compound; case; method; remark; result
diamond (C); (N(C)–S(C)) defect complex, charge +2, spin 1/2, about C3v symmetry, nucleus: C with 4 C at 1.52 to 1.55 Å, 2.3 Å from the atom with the most spin, mean of 3 alike; HSE06; -; "¹³C isotropic hyperfine parameter a_iso 8.70 MHz; dipolar part of the ¹³C hyperfine interaction, (A∥ − A_iso)/2 1.54 MHz; Voronoi spin population of the atom 0.010 electrons; s-orbital spin population in the atom's PAW sphere 0.001 electrons; atomic p spin population ρp (PAW sphere) 0.005 electrons"
4H-SiC; (Cl(C)–Sc(Si)) defect complex, 4H polytype, charge -1, spin 1/2, on the hexagonal site of C and the quasi-cubic site of Si, about C1 symmetry, nucleus: C with 4 Si at 1.83 to 1.90 Å, 1.83 Å from the atom with the most spin; r2SCAN on HSE06 geometries; in a test radical the isotropic part was over 25% off the all-electron value; "¹³C isotropic hyperfine parameter a_iso 32.6 MHz; dipolar part of the ¹³C hyperfine interaction, (A∥ − A_iso)/2 1.88 MHz"